Computed values

Crystal	Symmetry	Case	Functional	Remark	Result
TiN	#225	substrate-free layer, 0.42 nm thick, parallel to the (100) plane, d = 2 ML, current parallel to [011], T = 300 K	PBEsol on rescaled r2SCAN geometries	not checked against measurements	ballistic Landauer conductance per unit width at μ − EF = -0.2 eV 6.92 G₀/nm; ballistic Landauer conductance per unit width at μ − EF = -0.1 eV 6.58 G₀/nm; ballistic Landauer conductance per unit width at μ − EF = +0.1 eV 8.92 G₀/nm; ballistic Landauer conductance per unit width at μ − EF = +0.2 eV 9.82 G₀/nm
reaction Mo(C6H6)2* + O* → Mo(C6H6)* + cyclo[CH(O)CHCHCHCHCH]* on Mo(321)	-	-	optB88-vdW//rev-vdW-DF2	this method puts whole depositions too far uphill	ΔrE for separately adsorbed species 0.40 eV
gas-phase DEA reaction e⁻ + ScF → Sc + F⁻	-	-	CCSD(T)//ωB97X-D3(BJ)	not checked against measurements	thermodynamic threshold energy at 0 K 2.93 eV
vitreous HfO2	-	reaction Hf-O + CH3OH → Hf-OCH3 + H-O of one molecule with one Hf-O bond, attack at the Hf of one HfO8 unit, 2.2 Å bond taken as typical, leaving O shared by 3 Hf at 103° and 144° to this bond	r2SCAN on r2SCAN+rVV10 geometries	the same calculation in r2SCAN+rVV10 missed its lab check on reaction energies; a learned potential made the glass; other bonds change too; the search is unsure in glasses with a metal; the attacked bond doesn't fully break	reaction energy relative to the gas-phase molecule and the pristine glass (negative = exothermic) 3.73 eV
the gas-phase dissociative ionization e⁻ + CF2CFCF2 → C2F3 + CF2⁺ + 2 e⁻	-	parent molecule: pentafluoroallyl radical	CCSD(T)//ωB97X-D3(BJ)	not checked against measurements	thermodynamic threshold energy at 0 K 14.56 eV
TiSi	#62	Si-site Ni (Ni(Si))	DFT-r2SCAN	not checked against measurements	E_f − E_f,min for Ni sites, Ti-rich limit bounded by zero native defect formation energy 0.00 eV; E_f − E_f,min for Ni sites, Si-rich limit bounded by zero native defect formation energy 2.66 eV; defect formation energy relative to the lowest-energy Ni site, with chemical potentials halfway between their extremes 0.00 eV
hydroxylated α-Al2O3(0001), with 15.3 bridging OH per nm²	-	surface O atom (bonded to H and Al, and to Ti of the adsorbate; donating 2 H bonds to O; 0.2 Å above the adsorbate-free surface's top heavy atom) beside intact adsorbed TiF4, coverage 0.73 per nm²	PBEsol ΔSCF on r2SCAN+rVV10 geometries	its lab check passed, but had no case like this	O 1s BE (vs. E_vac of the adsorbate-free surface, one-point calibration to experiment) 536.53 eV; oxygen 1s core-electron binding energy shift (ΔCEBE) from the same level in the substrate 2.19 eV
bare Si(100), with buckled dimers (p(2×2))	-	reaction SiH4 → SiH3* + H*, 1.18 nm² cell, gas at 10 Pa	transition-state theory on rev-vdW-DF2//r2SCAN+rVV10	this method missed its lab check on sticking probabilities; a lower path may exist	lg(r_net / s⁻¹) per site, competing pathways excluded, T = 150 °C 1.9; lg(r_net / s⁻¹) per site, competing pathways excluded, T = 250 °C 1.9; lg(r_net / s⁻¹) per site, competing pathways excluded, T = 350 °C 1.9; lg(r_net / s⁻¹) per site, competing pathways excluded, T = 450 °C 1.8
clean Si(001)-2×1 whose outermost atomic layer is Ge	-	reaction C (second layer) + Ge (top layer) → C (top layer) + Ge (second layer) (direct exchange between the top two layers; the two bonded atoms swap places directly, with no adatom or vacancy to help), 2.36 nm² surface cell	HSE06-D3(BJ)//r2SCAN+rVV10	not checked against measurements	Ea 2.59 eV; activation energy for the back reaction 2.46 eV
H at an O vacancy site in amorphous Ga Zn oxide with Ga and Zn in the atomic ratio 5:1	-	site-averaged value	r2SCAN + transition-state theory	a learned potential made the glass; not checked against measurements	base-10 logarithm of the transition-state-theory rate (per second) for metal-bound H to hydroxyl conversion over the lowest barrier, q = +1, 100 °C -2.2; base-10 logarithm of the transition-state-theory rate (per second) for metal-bound H to hydroxyl conversion over the lowest barrier, q = +1, 250 °C 2.2; base-10 logarithm of the transition-state-theory rate (per second) for metal-bound H to hydroxyl conversion over the lowest barrier, q = +1, 400 °C 4.6
amorphous InGaO_x (In/Ga = 1/2)	-	In atom (neighbours O at 2.06, 2.11, 2.14, 2.16 and 2.22 Å; nearest metal In at 2.95 Å; 2.22 Å from the defect) at an O vacancy (charge +1; the missing O was bonded to 2 In and 2 Ga; nearest metals Ga at 1.8 Å, In at 2.1 Å, In at 2.2 Å, Ga at 2.5 Å and Ga at 3.8 Å)	LAK on r2SCAN geometries	not checked against measurements; a learned potential made the glass; the isotropic part lacks core polarization; this form is never the stable one in HSE06	¹¹⁵In hyperfine tensor average (Axx + Ayy + Azz)/3 48.0 MHz; smallest-magnitude principal value of the ¹¹⁵In hyperfine tensor 38.0 MHz; second-strongest principal hyperfine coupling to the indium-115 nucleus 39.0 MHz; ¹¹⁵In HFCC (largest-magnitude principal component) 68.0 MHz
gaseous InF(OH)	-	name: fluoro(hydroxo)indium	ωB97M-V without VV10//ωB97X-D3(BJ)	-	total dipole moment 4.05 D